Simulation summary

rhombohedral Ca2P in R-3m, -1% biaxial strain in the (0001) plane by WC => electronic density of states near the Fermi level (within about 0.2 eV) 0.592 states/eV per atom, ⟨vF⟩ 3.017 10⁵ m/s
cubic BiCrSrBaSe6 in F-43m by PBEsol => electronic density of states near the Fermi level (within about 0.2 eV) 0.870 states/eV per atom, spin polarisation near the Fermi level 46.70 %, largest on-site spin moment 2.401 Bohr magnetons